We ran DFT-r2SCAN on Bi5Sb3O14 [P-1] and found that its V/N is 15.4 Å³ per atom.
When a freestanding sheet of ordered HfS₁.₅Se₀.₅ [Pm] (4 layers) is calculated with rVV10, the average electron effective mass is 0.44 m_0.
We ran r2SCANh on Ni on the Pd site in Cu3Au-type Pd₃Sn (4.17% Ni) (remark: doubtful) and found that its M_tot per cell is 0.249 μ_B and its maximum spin magnetic moment on a single atom is 0.158 μ_B.
We ran DFT-r2SCAN on Au on the Mg site in magnesium selenate [Pnma] (1 in 8) (remark: doubtful) and found that its calculated largest E_g near the Fermi energy is 1.158 eV.
When NbRuGe [P6̄m2] is calculated with DFT-r2SCAN, the lattice parameter a is 4.269 angstrom, the lattice parameter c is 2.918 angstrom, the crystallographic density D_x is 9.612 g/cm³, the ⟨d_NN⟩ is 2.598 angstrom and the smallest interatomic separation is 2.465 angstrom.
When Ti₅IrGa₂ (100) [I4/mmm] (11.3 Å film) is calculated with DFT-r2SCAN, the E_vac − E_F is 4.57 eV.
When LaAuO₃ (100) [P2₁/m] (7.6 Å film) is calculated with DFT-r2SCAN, the conduction band minimum below the vacuum level is 2.39 eV.
When Rh₆Zn₅B (001) [Immm] (18.4 Å film) is calculated with DFT-PBEsol, the DOS within ~0.2 eV of E_F is 0.669 states/eV per atom.
We ran DFT-HSE06 on VW₂Si₆ [I4/mmm] (remark: doubtful: it includes the strain energy of another functional's geometry) and found that its heat of formation is -0.40 eV atom⁻¹.
When BeHgPb2S4 [P-42m] is calculated with DFT-r2SCAN, the V/N is 26.4 Å³ per atom.
We ran BEEF-vdW on PbAtI [Cm] and found that its V/N is 49.7 Å³ per atom.
We ran WC on K₃F₂Br (100) [Immm] (6.4 Å film) and found that its E_vac − E_VBM is 4.24 eV.
When In on the Ge site (site 3 of 7) in ordered Sn₀.₄₃₇₅Ge₀.₄₃₇₅Si₀.₁₂₅ [P3m1] (1 in 21) is calculated with DFT-PBEsol, the ΔE_sub is 0.51 eV.
When a neutral vacancy on the N sublattice (next to 4 Ti and 2 Zr) in CrTi₂ZrN₄ [P4/mmm] (32-atom cell, from the pure elements) is calculated with DFT-PBEsol, the ΔE_f is 3.03 eV.
We ran DFT-HSE06 on SrPtAs (112̄0) [P6̄m2] (4.3 Å film) (remark: doubtful) and found that its DOS within ~0.2 eV of E_F is 0.506 states/eV per atom.
When Ba₃Sr₃ZrO₈ [C2/m] is calculated with DFT-HSE06, the E_mix (ref. Sr₆ZrO₈ and Ba₆ZrO₈, both Fm3̄m) is 26.91 meV atom⁻¹.
When a neutral vacancy on the Ba sublattice in Ba₂Ag₃ZnAl₄ [P4̄m2] (40-atom cell, from the pure elements) is calculated with DFT-PBEsol, the ΔE_f is 3.16 eV.
We ran DFT-PBEsol on the (11-20) surface of Hf2Ni4ZnGa [P-3m1] (10.1 Å film) and found that its DOS within ~0.2 eV of E_F is 0.650 states/eV per atom.
We ran vdW-DF3-opt2 on the (110) surface of WPtAu [P4/nmm] (9.8 Å film) and found that its DOS within ~0.2 eV of E_F is 0.626 states/eV per atom.
When Te on the S site in Ta₁₄AuS₂ [R3̄] (1 in 4) is calculated with OFR2, the DOS within ~0.4 eV of E_F is 0.674 states/eV per atom.
We ran PET-OMat-S (machine-learned potential) on Na on the Ti site in gamma titanium aluminide (1 in 16) and found that its ΔE_sub is 2.14 eV.
When Y₃ZnAl₂ [P3̄m1] is calculated with DFT (LDA), the calculated band-gap energy is 0.00 eV.
When Lu on the Sc site in LaScP [I4/mmm] (1 in 10) is calculated with DFT-r2SCAN, the DOS within ~0.4 eV of E_F is 1.103 states/eV per atom.
We ran DFT-PBEsol on Cl substituting for S in Zr2AgS4 [Fd-3m] (1 in 32) and found that its DOS within ~0.4 eV of E_F is 0.398 states/eV per atom.
We ran DFT-r2SCAN on Hf on the Zr site (site 2 of 2) in D024 ZrPt₃ [P6₃/mmc] (1 in 8) and found that its DOS within ~0.4 eV of E_F is 0.188 states/eV per atom.
When SrPdAl₃ (100) [I4mm] (13.0 Å film) is calculated with optB86b-vdW, the E_vac − E_F is 3.93 eV.
When a neutral vacancy on the Ge sublattice in BaInAuGe₂ [I4mm] (25-atom cell, from the pure elements) is calculated with DFT-PBEsol, the ΔE_f is 0.94 eV.
When ZrTaN₃ (001) [Pnma] (12.0 Å film) is calculated with DFT-r2SCAN, the surface energy is 2.95 J m-2.
When BiRhBr₆ [C2] is calculated with r2SCAN+rVV10, the directional harmonic mean hole mass ⟨1/m_h*⟩⁻¹ is 2.283 m_0.
When WCo [P6₃/mmc] is calculated with DFT-HSE06, the DOS within ~0.4 eV of E_F is 0.573 states/eV per atom.
When Al on the Mg site in MgPt₆Pd [Fm3̄m] (1 in 4) is calculated with DFT-r2SCAN, the ΔE_sub is -0.08 eV.
When Fe2NiPt4In [Fmmm] is calculated with DFT-r2SCAN, the V/N is 14.6 Å³ per atom.